[r2SCAN+rVV10] non-crystalline N0.38Si0.32C0.3 (3.120 g/cm3) (remark: a learned potential made the glass): E = 302 GPa, average CN = 3.47, mean bond length ⟨d⟩ = 1.692 Å, energy of formation = -0.396 eV per atom, scalar pressure = 5.6 GPa